Simulation summary

crystal  symmetry  theory  result
AlInTeO<sub>6</sub>  P321  r²SCAN+rVV10  formation energy from the elements -2.03 eV per atom
CaO(100)/SrO<sub>2</sub>(001)  -  r²SCAN+rVV10 with HSE06 band edges  E<sub>v</sub>(CaO) - E<sub>v</sub>(SrO<sub>2</sub>) -0.304 eV; E<sub>c</sub>(CaO) - E<sub>c</sub>(SrO<sub>2</sub>) 0.303 eV
Ta<sub>2</sub>BiY<sub>2</sub>LaO<sub>12</sub>  C2/c  r2SCAN  net spin moment 0.00 μB per atom
Bi<sub>2</sub>S<sub>3</sub>(100)/Sb<sub>2</sub>Se<sub>3</sub>(100)  -  r²SCAN+rVV10 with HSE06 band edges  E<sub>v</sub>(Bi<sub>2</sub>S<sub>3</sub>) - E<sub>v</sub>(Sb<sub>2</sub>Se<sub>3</sub>) -0.523 eV; E<sub>c</sub>(Bi<sub>2</sub>S<sub>3</sub>) - E<sub>c</sub>(Sb<sub>2</sub>Se<sub>3</sub>) -0.237 eV